As measured, ZrO2 (baddeleyite, P21/c) has a formation enthalpy of -258.2 kcal/mol. DFT-r2SCAN gives anatase-type ZrO2 a ΔHf of -3.7 eV/atom. As measured, RbF (Fm-3m) has a formation enthalpy of -549.3 kJ/mol (298 K). DFT-r2SCAN gives rock-salt RbF in Fm-3m a ΔHf of -2.9 eV/atom. r²SCAN0 gives Ba24GeSi7O40 in I-4m2 a ΔHf of -3.1 eV/atom. r²SCAN+rVV10 predicts that SrV2O5 in Pmmn has a ΔHf of -3.0 eV/atom. r²SCAN0 gives ZrSnO4 in P2/c a ΔHf of -2.8 eV/atom. DFT-r2SCAN predicts that Pt32B in P-43m (no spin) has a ΔHf of 0.0 eV/atom. DFT-r2SCAN predicts that SrMgP2O7 in P21/c has a ΔHf of -2.9 eV/atom. DFT-HSE06 predicts that Lu2Sn2O7 in Fd-3m has a ΔHf of -2.6 eV/atom.